DFT results

At the ωB97M-V/SMD//B3LYP-D4 level, the aq. reaction producing H2O + Si(OH)(SiH3)(OSiH3)2 from H2O2 + SiH(SiH3)(OSiH3)2 (1 molar in pure water, molecules treated as undissociated, explicit solvent omitted) (remark: checked against only a few measurements) shows a Gibbs energy of reaction at 25 °C of -449.2 kJ/mol and an electronic energy of reaction of -468.3 kJ/mol.
According to r2SCAN + Landauer transport, Ag at the Σ3(112)[1-10] symmetric tilt GB in fcc Cu (on Cu sites, solute coverage 1.6 atoms/nm²) (remark: this method missed its lab check on pure metals' clean boundaries; may not be converged) has a specific resistance added to the clean boundary's of 0.021 fΩ m², a specific resistance of 0.126 fΩ m², a mean electron reflection probability of 12.4 % and a Landauer conductance per area of 0.9870 ×10¹⁵ S/m².
According to transition-state theory on optB88-vdW//r2SCAN+rVV10, the reaction PH3 → PH2* + H* (with the H going to the surface's O, opening one of the surface's Si-O bonds) on dehydrated amorphous SiO2 with 1.4 free OH groups per nm² and strained, exposed Si atoms (at a gas pressure of 10 Pa, in a 1.45 nm² simulation cell) (remark: r2SCAN+rVV10 missed its lab check on sticking probabilities; one patch of a glass that a learned potential made; the slab has a lower form) has a Arrhenius activation energy of the reaction from the adsorbed state (250 °C) of 0.89 eV, a log10 of the rate constant of the reaction from the adsorbed state in s⁻¹ (250 °C) of 3.7, a log10 of the reverse rate constant in s⁻¹ (250 °C) of -0.7 and a log10 of the forward rate per site in s⁻¹, ignoring the reverse reaction (250 °C) of -2.0.
At the LAK level, θ-CuGa2 (P4/mmm) (r2SCAN structure) shows a product ρλ of resistivity and mean free path (constant mean free path, along a) of 9.17 ×10⁻¹⁶ Ω m², a product ρλ of resistivity and mean free path (constant mean free path, along c) of 14.7 ×10⁻¹⁶ Ω m² and a product ρλ of resistivity and mean free path (constant mean free path, from the conductivity's mean over directions) of 10.5 ×10⁻¹⁶ Ω m².
According to LDA, Hf0.5Zr0.5O2 with the monoclinic P21/c structure, La acceptors on 12.5% of the cation sublattice, O-site vacancies (3.12%) providing charge compensation (coherent with the (001) plane of the polar phase at 0% biaxial strain, in its own most stable orientation, one SQS supercell (Hf14Zr14La4O62)) (remark: not checked against measurements) has a shortest edge of the pseudocubic cell of 5.067 Å, a middle edge of the pseudocubic cell of 5.228 Å and a longest edge of the pseudocubic cell of 5.291 Å.
According to harmonic transition-state theory on optB88-vdW//rev-vdW-DF2, the decomposition SiF2I* → SiFI* + F* over Ni-terminated δ-Ni2Si(100), indexed with b < a < c (remark: the same calculation in rev-vdW-DF2 missed its lab check on barriers; a bond is so stretched that an adsorbate may be little more than its pieces) has a log10 of the forward rate constant in s⁻¹ (200 °C) of 0.4, a log10 of the forward rate constant in s⁻¹ (300 °C) of 2.6 and a log10 of the forward rate constant in s⁻¹ (400 °C) of 4.1.
According to TASK on r2SCAN geometries, β-Ga2O3 (C2/m) with H on 1.11% of the O sites (6.3×10²⁰ cm⁻³) (periodic array of neutral dopants, site beside 3 Ga (1 of them tetrahedral), at the undoped r2SCAN lattice, site symmetry m, no spin-orbit coupling) (remark: the same calculation in HSE06 missed its lab check; another form is close in energy, and other methods may prefer it) has an optical effective mass along a (undoped host with as many electrons in rigid bands) of 0.421 m_e, an optical effective mass along b (undoped host with as many electrons in rigid bands) of 0.403 m_e and an optical effective mass normal to a and b (undoped host with as many electrons in rigid bands) of 0.396 m_e.
At the r²SCAN level, an O atom (neighbours Ga at 1.84 Å (which has 4 O), Ga at 1.88 Å (3 O), In at 2.14 Å (5 O); 2.81 Å from the defect) at interstitial H (charge -1; as H on metal; nearest metals Ga at 1.5 Å, Ga at 2.8 Å, Ga at 3.1 Å, Ga at 3.3 Å and In at 3.4 Å) in amorphous indium gallium oxide with an atomic In:Ga ratio of 1:5 (remark: such values missed their lab check; a learned potential made the glass; usually not the lowest form at this charge) shows a quadrupole coupling C_Q of ¹⁷O of 5.22 MHz and a field-gradient asymmetry η of 0.41.
At the RPBE//r2SCAN+rVV10 level, the removal of one surface atom as AlH3(g) on H/Al(111) with 29.0 H atoms nm⁻² adsorbed on the originally clean surface (in-plane supercell area: 0.83 nm2) (remark: not checked against measurements; a rebuilt layer, which a real surface needn't reach; an upper bound) shows a removal energy (at the easiest site found, with any ligands taken from the surface) of 1.22 eV.
At the PBEsol level, cubic Mo (Im-3m) ([100] compression with full transverse and shear relaxation) shows a true compressive stress (at 11% compressive strain) of 39.8 GPa, a true compressive stress (at 12% compressive strain) of 39.2 GPa and a true compressive stress (at 14% compressive strain) of 34.4 GPa.
According to r2SCAN+rVV10, wurtzite AlN with Lu on 33.3% of the cation sites ((0001) film at -2% biaxial strain, one quasi-random Al32Lu16N48 cell, lowest unconstrained path found for polarization reversal in 48 formula units) has a volume per cation site (at the transition state) of 24.43 Å³, a c/a ratio (at the transition state) of 1.651 and a theoretical band gap (at the transition state) of 3.30 eV.
At the HSE06 band edges on the r2SCAN+rVV10 line-up level, a short-circuited thin-film capacitor of (001)-oriented P4mm BaTiO3 contacted by the SrO planes of two SrRuO3(001) electrodes (17 cation planes thick, ending in TiO2, cubic perovskite SrRuO3 strained to fit the film, abrupt single-domain model, with Al in place of all the outermost cations at its top interface, polarized toward the top interface, reached by spontaneous reversal from the opposite polarity) (remark: this method missed its lab check; sensitive to spin) shows an electron barrier (interface that the polarization points away from) of 1.74 eV, an electron barrier (interface that the polarization points toward) of 1.74 eV, a hole barrier (interface that the polarization points away from) of 1.59 eV and a hole barrier (interface that the polarization points toward) of 1.59 eV.
At the ωB97M-V//ωB97X-D3(BJ) level, gaseous Zn(NHtBu) (name: (tert-butylamido)zinc) shows a Zn 4s share of the extra electron's orbital in the relaxed anion of 68 %, a N 2p share of the extra electron's orbital in the relaxed anion of 12 %, a N 2s share of the extra electron's orbital in the relaxed anion of 6 %, a share of the extra electron's orbital in the relaxed anion that lies outside the free atoms' occupied shells of 12 % and a root-mean-square radius of the extra electron's orbital in the relaxed anion of 2.1 Å.
According to ωB97M-V//ωB97X-D3(BJ), gaseous InH3(CO) (name: carbonyltrihydridoindium) has a C 2p share of the extra electron's orbital in the relaxed anion of 52 %, a O 2p share of the extra electron's orbital in the relaxed anion of 23 %, a H 1s share of the extra electron's orbital in the relaxed anion of 6 %, a In 5p share of the extra electron's orbital in the relaxed anion of 6 %, a share of the extra electron's orbital in the relaxed anion that lies outside the free atoms' occupied shells of 8 % and a root-mean-square radius of the extra electron's orbital in the relaxed anion of 1.9 Å.
According to r2SCAN+rVV10, a free-standing (100) film of 6 cation layers cut from antipolar orthorhombic (Pbca) ZrO2 (indexed on a 10.1 × 5.3 × 5.1 Å cell, with 2 HF taken up on each face per 27 Å² cell) (remark: not checked against measurements; sensitive to the arrangement of H) has a magnitude of the difference between its faces' vacuum levels of 0.00 eV and a change in ionisation energy from the bare film (from the bulk band edge, mean of both faces) of 0.26 eV.
At the LAK on r2SCAN geometries level, an O atom (bonded to 1 In and 2 Ga at 1.83 to 2.26 Å) in amorphous oxide with a metal composition of In:Ga:Zn = 1:3:2 (quenched, defect-free, sample ID 7) (remark: such values missed their lab check; a learned potential made the glass) shows a quadrupole coupling C_Q of ¹⁷O of 5.20 MHz.